Computed values

According to r²SCAN, a (332) slab of Zr4IrCu (space group I422, #97) has an electron work function of 3.87 eV. At the r²SCAN level, the (30-32) surface of ZrCoSn (space group P-62m) shows an electron work function of 4.11 eV.